## tantalum diarsenide, (101) film, about 10 Å thick, with Si for the outermost As
PBEsol results
mean distance to the nearest neighbour: 2.633 Å
height between the outermost atoms: 8.238 Å
distance from a replaced site to the nearest atom of the rest of the film: 2.594 Å